Hf3ZrCN2(11-20) surface [R3m], 8.0-Å-thick slab by r²SCAN -> vacuum work function 3.42 eV
Mg5LaY2(100) surface [I4/mmm], 13.2-Å-thick slab by HSE -> vacuum work function 3.47 eV
AcCuTeO6 [P312], (11-20) surface, 7.8 Å film by GGA-PBEsol (remark: doubtful) -> vacuum work function 6.27 eV
PtAg5(10-10) surface [P-62m], 17.0-Å-thick slab by BEEF-vdW -> vacuum work function 4.41 eV
MgPdF4, slab cut parallel to the (010) plane, t_film ≈ 13 Å, surface ∥ parent {110}_tet, H replacing the outermost F by HSE -> vacuum work function 6.09 eV
RuCuGa2 [P4/mmm], (110) surface, 6.6 Å film by GGA-PBEsol -> vacuum work function 4.78 eV
LaFeSi2(11-20) surface [R-3m], 5.9-Å-thick slab by v2-sregTM (remark: doubtful) -> vacuum work function 3.77 eV
ScZrP2(11-20) surface [R-3m], 5.5-Å-thick slab by GGA-PBEsol -> vacuum work function 4.05 eV
Pd4Cu5(110) surface [I4/mmm], 17.0-Å-thick slab by HSE -> vacuum work function 4.69 eV
YNiCu(110) surface [Pmma], 9.4-Å-thick slab by HSE -> vacuum work function 3.15 eV
Fe3PtNi2, (110) film, about 7 Å thick (on the ordered crystal's own axes), with Ru for the outermost Fe by HSE (remark: doubtful) -> vacuum work function 4.83 eV
TaSn [P213], (001) surface, 10.8 Å film by rMS-RPBEl -> vacuum work function 3.95 eV
Sc2FeAg(110) surface [P4/mmm], 6.6-Å-thick slab by WC (remark: doubtful) -> vacuum work function 3.39 eV
Mg2TiAu3(101) surface [P4/mmm], 9.1-Å-thick slab by LDA -> vacuum work function 3.71 eV
Ir3Zn(11-20) surface [P-6m2], 6.8-Å-thick slab by LDA -> vacuum work function 4.69 eV
Mn6Rh5Pd(010) surface [Cmmm], 19.1-Å-thick slab by GGA-PBEsol -> vacuum work function 4.60 eV
V4MoMn5(101) surface [P4/mmm], 11.2-Å-thick slab by r²SCAN -> vacuum work function 3.90 eV
Zr2Co2Au(100) surface [P4/mbm], 10.4-Å-thick slab by EV93 -> vacuum work function 3.12 eV
Ba6CaMg, slab cut parallel to the (100) plane, t_film ≈ 10 Å, surface ∥ parent {110}_tet, Y replacing the outermost Ca by LDA -> vacuum work function 2.60 eV
KNa2P, slab cut parallel to the (110) plane, thickness t ≈ 8 Å (ordered-cell indices), In substitution at the outermost Na sites by TASK -> vacuum work function 1.43 eV
Fe5Si(110) surface [P4/mmm], 7.9-Å-thick slab by HSE -> vacuum work function 4.62 eV
RuSn(110) surface [Pm-3m], 18.1-Å-thick slab by r²SCAN (remark: doubtful) -> vacuum work function 4.65 eV
CrPd4, slab cut parallel to the (001) plane, ca. 8 Å thick, outermost chromium exchanged for molybdenum by GGA-PBEsol -> vacuum work function 5.01 eV
Sc4Pt2Ag(10-11) surface [R-3m], 3.9-Å-thick slab by BEEF-vdW -> vacuum work function 2.78 eV
Y3Au4Ga2(010) surface [C2/m], 6.8-Å-thick slab by r²SCAN -> vacuum work function 4.13 eV
HfNbTi3C5 [I4mm], (110) surface, 8.8 Å film by GGA-PBEsol -> vacuum work function 4.08 eV
Ta2VC2(11-20) surface [R-3m], 6.1-Å-thick slab by GGA-PBEsol -> vacuum work function 3.74 eV
Ni3Sn2(10-11) surface [R-3m], 17.6-Å-thick slab by LDA -> vacuum work function 4.67 eV
Zr3Ag5, slab cut parallel to the (110) plane, ca. 7 Å thick, outermost silver exchanged for magnesium by HSE -> vacuum work function 4.09 eV
Hf2Ta3(001) surface [C2/m], 14.5-Å-thick slab by OFR2 -> vacuum work function 3.35 eV
LaRu2P2 [I4/mmm], (101) surface, 11.3 Å film by r²SCAN -> vacuum work function 4.68 eV
Zr2AuC [Cmcm], (100) surface, 6.5 Å film by r²SCAN -> vacuum work function 3.43 eV